First-principles data

Q: What does harmonic transition-state theory on RPBE//rev-vdW-DF2 give for H2O(ads) → OH(ads) + H(ads) on Rh(211) at an O precoverage of 7.5 nm⁻² (surface cell area 1.07 nm²)?
A: The log10 of the forward rate constant in s⁻¹ at 200 °C is -0.9, the log10 of the forward rate constant in s⁻¹ at 300 °C is 1.3, the log10 of the forward rate constant in s⁻¹ at 400 °C is 3.0, the log10 of the backward rate constant in site⁻¹ s⁻¹ at 300 °C and unit coverages is 4.0 and the log₁₀ of the reaction probability per gas-surface collision at 300 °C, without blocking by the layer is -13.5.

Task: estimate the harmonic transition-state theory on optB88-vdW//rev-vdW-DF2 result for the reaction Si2Cl6* → 2 SiCl3* on Ni/Si-terminated NiSi(111) precovered with 2.6 PF3 per nm² (1.16 nm² cell) (remark: the same calculation in rev-vdW-DF2 missed its lab check on clean surfaces' barriers; only an estimate, as no saddle converged; may be too fast, as any rise to the separated fragments isn't counted; further bonds break past the saddle).
Answer: log10 of the forward rate constant in s⁻¹ at 200 °C -2.5, log10 of the forward rate constant in s⁻¹ at 300 °C 0.0, log10 of the forward rate constant in s⁻¹ at 400 °C 1.7 and log₁₀ of the reaction probability per gas-surface collision at 300 °C, without blocking by the layer -11.5

Task: estimate the harmonic transition-state theory on RPBE//rev-vdW-DF2 result for the surface reaction Al(N(CH3)2)3F(ads) → Al(N(CH3)2)3(ads) + F(ads) on RuAl(110) with mixed Al/Ru termination (remark: a much lower path may exist).
Answer: log10 of the forward rate constant in s⁻¹ at 200 °C 5.2, log10 of the forward rate constant in s⁻¹ at 300 °C 6.8, log10 of the forward rate constant in s⁻¹ at 400 °C 7.9 and log10 of the backward rate constant in site⁻¹ s⁻¹ at 300 °C and unit coverages 7.9

Q: What does harmonic transition-state theory on r2SCAN+rVV10//rev-vdW-DF2 give for the reaction Ru(C2H5)Cp(CO)2* → Ru(C2H5)(CO)2* + (Cp)* on Ru(0001) precovered with 1.9 (Cp) per nm² (surface cell area 1.59 nm²) (remark: the same calculation in rev-vdW-DF2 missed its lab check on clean surfaces' barriers; DFT didn't follow the whole path; may be too fast, as any rise to the separated fragments isn't counted)?
A: The log10 of the forward rate constant in s⁻¹ at 200 °C is 4.6, the log10 of the forward rate constant in s⁻¹ at 300 °C is 6.0, the log10 of the forward rate constant in s⁻¹ at 400 °C is 7.1 and the log₁₀ of the reaction probability per gas-surface collision at 300 °C, without blocking by the layer is 0.0.